First-principles data

HISS run on cubic diamond (carbon), nitrogen-vacancy (NV) center (N_C–V_C), spin state with total moment 2 μB for defect charge -1 and 1 μB for defect charge -2 (remark: this method missed its lab check) finished: (-/2-) charge transition level above the VBM = 5.41 eV, (-/2-) charge transition level below the CBM = 0.61 eV
HSE06 hybrid DFT run on ordered In0.75Al0.25As (space group P-43m, No. 215), substitutional silver on the aluminum site, ordered phase of the alloy (remark: not converged with the cell's size; spin-orbit coupling matters here, and is left out; less sure for a partly filled d or f shell) finished: (0/-) charge transition level above the VBM = 0.20 eV, (0/-) charge transition level below the CBM = 0.83 eV
HSE06 hybrid DFT run on zinc-blende Ge0.5Si0.5 (space group F-43m, No. 216), substitutional lithium on the germanium site (remark: not converged with the cell's size; may be too deep; a charge may not be stable) finished: (0/-) charge transition level above the VBM = 0.49 eV, (0/-) charge transition level below the CBM = 0.61 eV
r2SCAN+rVV10 run on Ti/2H-WSe2 (adatom on a free-standing monolayer, εxx = εyy = +4%) (remark: a shallow level, mostly set by the cell's size; depends on the cell's size; the same atoms are lower as another defect; such values missed their lab check) finished: (+/0) charge transition level above the VBM = 0.73 eV, (+/0) charge transition level below the CBM = 0.39 eV, absolute (+1/0) transition level (vacuum level = 0) = -4.68 eV